Crystal & Space group & Case & Theory & Result \\
\hline
rhombohedral As1 Mg1 Ni2 O6 & R3, #146 & substitutional Si impurity at the As site (Si$_{As}$), 1 of 4 replaced & OFR2 & density of states within about 0.4 eV of the Fermi level 0.201 states/eV per atom; spin polarisation near the Fermi level 94.96 %; net spin moment of the cell 11 μB; largest spin moment on one atom 1.381 μB \\
tetragonal Mg3 Si2 & P4/mbm, #127 & - & r2SCAN meta-GGA & density of states within about 0.4 eV of the Fermi level 0.259 states/eV per atom \\
NbNiSi & P4/nmm & (100) surface, 5.3 Å film & MACE-MPA-0 (machine-learned potential) & surface energy 2.56 J/m² \\
monoclinic Hg1 I1 Sb1 Te1 & Cm, #8 & - & HSE06 hybrid DFT & shortest distance between two atoms 2.718 Å \\
monoclinic Ag1 As3 Ge2 & Cc, #9 & - & HSE06 hybrid DFT & calculated gap between filled and empty levels 0.051 eV \\
hexagonal Bi3 Sr5 & P6$_{3}$/mcm, #193 & substitutional Pb impurity at the Bi site (Pb$_{Bi}$), 1 of 12 replaced & r2SCAN meta-GGA & density of states within about 0.4 eV of the Fermi level 0.262 states/eV per atom \\
Ta6RhSb & P-4m2 & - & TASK & density of states within about 0.4 eV of the Fermi level 0.637 states/eV per atom \\
Co5NiAl6 & P2/m & Fe substituting for Al (site 3 of 3), 1 in 18 & DFT (PBEsol) & density of states within about 0.4 eV of the Fermi level 0.545 states/eV per atom; spin polarisation near the Fermi level 2.15 %; net spin moment of the cell 5.718 μB; largest spin moment on one atom 2.760 μB \\
cubic Co1 Ga1 Pd1 Ti1 & F$\bar{4}$3m, #216 & - & PBEsol+DMFT & largest lasting moment of a d shell in the paramagnet 0.638 μB; largest instantaneous moment of a d shell 1.578 μB \\
(0 0 1) monoclinic Ag2 Na2 Se4 Th1 surface & C2/m, #12 & 6.9 Å slab & HSE06 hybrid DFT & mean distance to the nearest neighbour 2.767 Å; distance between the film's outermost nuclei 4.866 Å; shortest distance between two atoms 2.629 Å \\
(1 1 0) tetragonal Cu1 Fe2 Ni3 surface & P4/mmm, #123 & 3.5 Å slab & HSE06 hybrid DFT & net magnetic moment 1.55 μB per atom \\
(0 0 1) tetragonal Sc1 W1 surface & P4/nmm, #129 & 7.5 Å slab & r2SCAN+SOC & density of states within about 0.2 eV of the Fermi level 0.799 states/eV per atom \\